the aqueous cleavage of the Si-O bond of Si(CH3)3-OSiH3 (a cluster model of a low-k organosilicate) by acetic acid, 3 further explicit waters, etchant at 1 mol/L, associative path | PBE0-D3(BJ)/SMD//B3LYP-D4 (remark: this method missed its lab check; the change with temperature is unreliable) | log10 of the Eyring rate constant per bond (s⁻¹) at 80 °C and 1 M etchant -6.3